According to DFT-HSE06, ScPt7 in Fm-3m has a density of states within about 0.4 eV of the Fermi level of 0.732 states/eV per atom.
According to PBEsol+DMFT, the (001) surface of MgMnF4 in C2/c (5.5 Å film) has a largest lasting moment of a d shell in the paramagnet of 4.929 μB and a largest instantaneous moment of a d shell of 4.936 μB.
According to HSE06+D3(BJ), a substitutional rhenium impurity at the hafnium site (Re_Hf) in monoclinic hafnium trisulfide in No. 11 (1 in 8) has a theoretical widest gap near the Fermi level of 0.634 eV and a theoretical gap between filled and empty levels of 0.000 eV. In the lab, undoped HfS3 (ZrSe3 type, P21/m) shows an optical gap of 2.8 eV (optical absorption).
At the PET-OMAD-S (machine-learned potential) level, the (100) facet of tetragonal BaRu₂BP in No. 107 (6.0 Å film) shows a surface energy of 1.81 J/m².